Fe₇Ni in No. 229 by r2SCAN → crystal density 8.08 g/cc, energy relative to the most stable decomposition products 2 meV atom⁻¹, energy of cohesion 4.71 eV/atom, DOS at EF 0.29 per eV per atom